* SrSi6N8 (Imm2): r2SCAN principal EFG component Vzz at the Sr site 6.22 ×10²¹ V/m², EFG asymmetry parameter η at the Sr site 0.64, magnitude of CQ(Sr) 45.9 MHz, highest Sr NQR frequency 7.38 MHz